Computed values

According to PBEsol, a single Os adatom on Rh(110) (remark: the same calculation in r2SCAN+rVV10 missed its lab check on metal adatoms; functionals disagree on its spin) has an adsorption energy from the free atom (negative if bound) of -7.575 eV.
According to TASK, interstitial H near the HfSiO$_4$/Si(001) interface (0.1 Å into the amorphous HfSiO4 from interface 2, the lower (001) face of Si against HfSiO4, bonded to 2 Si at charge +1, bonded to 1 Si at charge -1) (remark: one site in one model; the same calculation in HSE06 missed its lab check) has an effective correlation energy U (charge 0) of -0.10 eV.
According to ωB97X-D3(BJ), gaseous WCl5(OtBu)⁻ (doublet, anion of: (tert-butoxo)pentachlorotungsten) has a highest Hirshfeld spin population on one Cl atom of 0.06 and a Hirshfeld spin population on the tert-butoxo ligand of -0.02.
At the G0W0@ωB97X-D3(BJ)//ωB97X-D3(BJ) level, gaseous aniline (remark: not checked against measurements) shows a binding energy of occupied level 14 (counted from the highest, with levels of like energy grouped) of 23.0 eV, a binding energy of occupied level 15 (counted from the highest, with levels of like energy grouped) of 23.4 eV, a binding energy of occupied level 16 (counted from the highest, with levels of like energy grouped) of 25.9 eV and a binding energy of occupied level 17 (counted from the highest, with levels of like energy grouped) of 28.5 eV.
According to TASK, a Ge dangling bond (backed by two Ge and one O) with B in place of the Ge near the interface of HfO2 on Ge(001) (0.3 Å into the Ge from interface 2, the lower (001) face of Ge against HfO2) (remark: one site in one model; shallow levels aren't counted) has a stable charge across the gap of Ge of 0.00 e.
At the PBEsol + Kubo-Greenwood level, randomly placed Pt atoms on Ni sites in NiAl in Pm-3m (6.1 per 100 lattice sites, or 12% of the Ni sites, atoms at rest, averaged over directions) (remark: spin-orbit coupling, which is left out, would probably raise it) shows a residual resistivity of 5.2 μΩ cm and a residual resistivity per defect concentration of 0.85 μΩ cm per % of sites.
According to transition-state theory on HSE06-D3(BJ)//r2SCAN+rVV10 with a ωB97M-V cluster correction, the reaction SnH4(g) → SnH3* + H* (dissociative adsorption) at the two atoms of one dimer (bare Ge and bare Ge) on otherwise Cl-covered Ge(001)-2×1 (2.56 nm² cell) (remark: r2SCAN+rVV10 missed its lab check on barriers) has a log10 of the rate constant of crossing the barrier in s⁻¹ (from the adsorbed state, 300 °C) of 9.4, a log10 of the rate constant of crossing the barrier in s⁻¹ (from the adsorbed state, 400 °C) of 9.8 and a log10 of the rate constant of crossing the barrier in s⁻¹ (from the adsorbed state, 500 °C) of 10.2.
At the HSE06-D3(BJ)//r2SCAN+rVV10 level, the reaction N-SiH(NMe2)2* + NH2 → N-SiH(NH2)(NMe2)* + NMe2 (ligand's substitution by a radical; following N-H* + SiH(NMe2)3 → N-SiH(NMe2)2* + HNMe2; the grafted Si is bonded to one NH of the surface) on NH$_2$/NH-terminated β-Si$_3$N$_4$(0001) (6.0 NH$_2$ nm⁻², 6.0 NH nm⁻²) (in-plane supercell area 1.50 nm²) (remark: not checked against measurements) shows a reaction energy (from the separated reactants to the separated products) of -0.57 eV, a reaction energy (from the separated reactants to the adsorbed products, before desorption) of -0.98 eV and a desorption energy of the gaseous product of 0.41 eV.
According to TASK, a substitutional Se on the site of a threefold N with two Al and one Ga neighbours, near the SiO$_2$/polar Al$_{0.25}$Ga$_{0.75}$N interface (at a depth of 1.0 Å in Al$_{0.25}$Ga$_{0.75}$N, measured from interface 2 between its N face (000-1) and SiO$_2$) (remark: one site in one model; one charge is only metastable; the same calculation in HSE06 missed its lab check) has a transition level above valence band of Al0.25Ga0.75N (+1/0) of -0.08 eV.
According to r2SCAN+rVV10//rev-vdW-DF2, the surface reaction Ir(acac)3(ads) → Ir(acac)2(ads) + acac(ads) on Ir(211) at an initial H coverage of 5.5 nm⁻² (1.82 nm² cell, acac: acetylacetonate) (remark: the same calculation in rev-vdW-DF2 missed its lab check on clean surfaces' barriers; DFT didn't follow the whole path) has an activation barrier from the adsorbed reactant of 1.27 eV.
According to HSE06 on r2SCAN geometries, a Ga atom (bonded to 4 O; to 5 O without the defect; 2.10 Å from the defect) at an O vacancy holding one H (charge +1; as H on metal; the missing O was bonded to 1 Ga and 3 Zn; nearest metals Zn at 2.0 Å, Zn at 2.0 Å, Ga at 2.1 Å, Zn at 2.1 Å and Ga at 3.2 Å) in amorphous Ga-Zn-O with Ga:Zn = 1:1 (remark: such values missed their lab check; a learned potential made the glass) has a quadrupole coupling C_Q of ⁷¹Ga of -21.5 MHz.
According to RPBE//rev-vdW-DF2, RuCl4 adsorbed on Ru/Si-terminated CsCl-type RuSi(110) precovered with 12.3 H per nm² (0.97 nm² of surface per periodic cell) (remark: the same calculation in rev-vdW-DF2 missed its lab check on clean surfaces; the surface itself rearranges; the layer rearranges into a higher form than its reference, and a lower one may exist) has an adsorption energy (negative if bound) of 0.12 eV and a change in adsorption energy from the clean surface (positive if weaker) of 2.46 eV.
At the ωB97M-V/C-PCM//B3LYP-D4 level, the aqueous oxidation of the Si-Ge bond of SiH2-Ge on an edge of a ten-atom cage cut from silicon and capped with H, as on a (100) face, with Si elsewhere (a cluster model of SiGe) by H2O2 (multistep oxidation in 1 M etchant with 3 extra explicit solvent waters) (remark: this method missed its lab check; ωB97M-V's barriers for Ge and SiGe are far above those from measured etch rates) shows a Gibbs energy barrier at 25 °C (largest rise from the reactants or any minimum reached first) of 126.3 kJ/mol and a log10 of the Eyring rate per bond in s⁻¹ (25 °C, 1 mol/L of etchant) of -9.3.
According to r2SCAN+rVV10 on rev-vdW-DF2 geometries, an ordered monolayer of the carboxylic acid C7H6O2 (R-COOH → RCOO* + H*, R = phenyl, H* on a surface anion) on uncoated beta-Ga$_2$O$_3$(010) (grafting density 2.91 molecules/nm², 2 per simulation cell) (remark: not checked against measurements; the uncoated surface has a lower, rebuilt form) has a reaction energy per molecule (from the uncoated surface and the gas, negative if favourable) of -3.20 eV.
At the r²SCAN level, an extra S atom in amorphous Ta2N (in one cell, at the most stable site, with nearby atoms Ta 2.38, Ta 2.39, Ta 2.41, Ta 2.47, Ta 2.53, Ta 2.62, Ta 2.93 Å away) (remark: a most stable site has a host atom moved to another place, and a lower one may have been missed; a learned potential made the glass) shows a vibrational frequency of S in the fixed host (lowest of three modes) of 249 cm⁻¹, a vibrational frequency of S in the fixed host (middle of three modes) of 358 cm⁻¹ and a vibrational frequency of S in the fixed host (highest of three modes) of 452 cm⁻¹.
According to rev-vdW-DF2, an ordered monolayer of the thiol C18H38S (R-SH → RS* + ½ H2, R = octadecyl) on bare Al(111) surface (grafting density 3.63 molecules/nm², 1 per simulation cell) (remark: not checked against measurements) has a work function of the uncoated surface of 4.27 eV.
At the r2SCAN with a full core hole level, the mean spectrum of 8 random O atoms in amorphous In-Ga-Zn-O (In:Ga:Zn = 5:1:6) (melt-quench model no. 6, without defects, 1 eV smearing, energy calibration from the experimental ZnO peak position) (remark: such values missed their lab check; a learned potential made the glass) shows an onset of the O K-edge absorption (where the cross-section reaches 0.25 Mb) of 531.76 eV, a centroid of the O K-edge absorption (over 528 to 548 eV) of 538.40 eV and a peak energy of the O K-edge absorption (the only peak) of 534.1 eV.
According to r²SCAN, an O atom (bonded to 2 In and 1 Ga at 1.81 to 2.22 Å) in amorphous In-Ga-Zn-O (In:Ga:Zn = 1:4:1) (quenched structure 3, no defects) (remark: such values missed their lab check; a learned potential made the glass) has a quadrupole coupling C_Q of ¹⁷O of 4.38 MHz and a field-gradient asymmetry η of 0.54.
At the ωB97M-V/SMD//B3LYP-D4 level, the third transition state in the aqueous cleavage of the Si-Si bond of Si(OH)3-Si(GeH3)3 (a cluster model of SiGe) by HF2⁻ (3 further explicit waters, etchant at 1 mol/L, associative path; at this point: 2 H transfers) shows an intrinsic atomic orbital charge on the central Si of 1.99 e and an intrinsic atomic orbital charge on the leaving Si of -0.22 e.
According to rev-vdW-DF2, the band of the Mg-O stretch of OH2 bonded to Mg (one mode per cell) at the reacting site before the step Mg-O-H* + Hf(NMe2)4 → Mg-O-Hf(NMe2)3* + HNMe2 (earlier: MgCp2 binds at O-H and loses Cp as CpH, then H2O replaces the grafted group's Cp with OH, releasing CpH) on α-cristobalite SiO2(101) with 4.9 single silanols per nm² (1.6 nm² cell) (remark: not checked against measurements; other bonds also changed, which the equation doesn't show; less sure, as it couples to atoms that were held) has an infrared intensity (per cell, field normal to the surface) of 24 km/mol.
At the optB88-vdW//rev-vdW-DF2 level, the reaction AlClI2* → AlI2* + Cl* on Al/Cu-terminated θ-CuAl2(101) (remark: the same calculation in rev-vdW-DF2 missed its lab check) shows an activation barrier from the adsorbed reactant of 0.14 eV and an energy of the transition state relative to the gas-phase reactant of -1.76 eV.
According to r2SCAN ΔSCF on r2SCAN+rVV10 geometries, a C atom (in C2H5O; bonded to 3 H and C) of reacted EtOH (split into C2H5O (on Hf) and H (on O)) on bare amorphous HfO2 (coverage 0.84 per nm²) (remark: not checked against measurements; one small patch, and a learned potential made the glass; other products may be lower) has a core-level C 1s binding-energy shift (relative to C bonded to 3 H and C in gaseous EtOH) of -0.52 eV, an initial-state part of the C 1s shift (relative to C bonded to 3 H and C in gaseous EtOH) of 0.84 eV and a final-state (screening) part of the C 1s shift (relative to C bonded to 3 H and C in gaseous EtOH) of -1.36 eV.
According to r²SCAN, an O atom (bonded to 4 In at 2.15 to 2.23 Å) in amorphous-phase In$_2$O$_3$ (quenched structure 6, no defects) (remark: such values missed their lab check; a learned potential made the glass) has a quadrupole coupling C_Q of ¹⁷O of 1.28 MHz and a field-gradient asymmetry η of 0.43.
According to rev-vdW-DF2 with spin-orbit coupling, a bilayer of WSiGeN4 (N-Si-N-W-N-Ge-N from the bottom) on MoSi2N4 in AbBcBbA BcCaCcB stacking (site letters run upward, cations lowercase and anions uppercase, layers constrained to equal in-plane lattice constants) (remark: not checked against measurements) has a calculated band gap of 1.49 eV.
At the r2SCAN+rVV10 level, a free-standing (011) slab of monoclinic (P21/c) Hf$_{0.5}$Zr$_{0.5}$O$_2$ with 8 cation layers (alternating planes of hafnium and zirconium, uptake of 1 HF per 38 Å² cell on each face) (remark: not checked against measurements; sensitive to the arrangement of H) shows a mean cation Bader charge in cation layer 7 (counted from the face with the higher vacuum level) of 2.66 e and a mean cation Bader charge in cation layer 8 (counted from the face with the higher vacuum level) of 2.66 e.
According to r2SCAN+rVV10//rev-vdW-DF2, the reaction Ni(tmeda)Cl2* + SiH3* → Ni(tmeda)Cl* + SiH3Cl* on Ni/Si-terminated NiSi(010) (axes b < a < c) (tmeda: tetramethylethylenediamine) (remark: this method puts whole depositions too far uphill; a pose with a barely broken bond is lower) has a reaction energy (each species adsorbed separately) of -0.21 eV.
According to harmonic transition-state theory on RPBE//rev-vdW-DF2, the reaction Mo((CH3)3CN)2(N(CH3)2)2* → Mo(CH3C(CH2)(CH3)N)((CH3)3CN)(N(CH3)2)2* + H* on Si-terminated Mo5Si3(110) (remark: the barrier may be too low, as DFT didn't follow the whole path; the reactant is unbound in this method, so this means little) has a log10 of the forward rate constant in s⁻¹ (200 °C) of -1.7, a log10 of the forward rate constant in s⁻¹ (300 °C) of 0.7 and a log10 of the forward rate constant in s⁻¹ (400 °C) of 2.4.
At the r2SCAN+rVV10 level, (0001)-oriented wurtzite Zn$_{0.67}$Mg$_{0.33}$O between short-circuited silicon-terminated CoSi$_2$(111) electrodes (8 cation planes thick, ordered alloy with zigzag chains of the rarer cation, fluorite-type CoSi2 strained to fit the film, single domain) (remark: not checked against measurements) shows a mean out-of-plane polar cation-anion offset in the bulk of 0.61 Å.
At the r²SCAN level, an O monovacancy close to the am-SiO$_2$/beta-Ga$_2$O$_3$(-201) heterointerface (1.5 Å into the amorphous SiO2 from interface 1, total charge 0, reaction: among the atoms of Si-Si + HF, a step that breaks Ga-O and F-H and forms Ga-O, Ga-O, Ga-O, Si-H and Si-F) (remark: one path at one site in one model; a more direct path may be much lower; may include a change elsewhere in the stack; more than one step, with one saddle converged; the products have a lower arrangement; only H's modes are counted, with one too many at the saddle; not checked against measurements) shows a zero-point correction to the forward barrier (with hydrogen) of 0.010 eV, a zero-point correction to the forward barrier (with deuterium) of 0.007 eV, a zero-point correction to the reverse barrier (with hydrogen) of 0.046 eV, a zero-point correction to the reverse barrier (with deuterium) of 0.033 eV, a zero-point correction to the reaction energy (with hydrogen) of -0.036 eV and a zero-point correction to the reaction energy (with deuterium) of -0.026 eV.
At the rev-vdW-DF2//r2SCAN+rVV10 level, the etch step Cl(g) → Cl (on its neighbour Si), with none of the surface's bonds parted (the first reaction of Cl• near the Si-Si back bond of (*Si)2(*SiCl)SiCl; doped with As; As in place of a subsurface Si, two bonds from the site) on Si(100)-(2×1) slab fully Cl-capped at the dimers, one Cl per dimer atom (1.18 nm² slab cell) (remark: not checked against measurements; without the halogen atom's spin-orbit coupling) shows an adsorption energy before reaction (negative if bound) of -0.92 eV.
According to r2SCAN on HSE06 geometries, a N–H defect pair (N$_{\mathrm{O}}$–H$_{\mathrm{i}}$) in cubic Y$_2$O$_3$ (charge -1, spin 1/2, about C1 symmetry, nucleus: O with 4 Y at 2.21 to 2.28 Å, 4.42 Å from the atom with the most spin) (remark: this charge is never the stable one) has a quadrupole coupling eQVzz/h of ¹⁷O of -0.96 MHz and a net spin on the atom (in its Voronoi cell) of 0.064 electrons.
According to transition-state theory on PBEsol with r2SCAN+rVV10's prefactor, an isolated W adatom on Cu(100) with 25% Mg in the top layer (remark: not checked against measurements; the adatom is metastable, as it's lower once it enters or rearranges the surface; functionals disagree on its spin; the added element's arrangement is assumed; the prefactor is assumed, and may be tenfold off) has a rate per path of exchange with a surface atom (25 °C) of 860000 s⁻¹, a rate per path of exchange with a surface atom (100 °C) of 1.8e+07 s⁻¹, a rate per path of exchange with a surface atom (250 °C) of 5.6e+08 s⁻¹ and a rate per path of exchange with a surface atom (400 °C) of 3.8e+09 s⁻¹.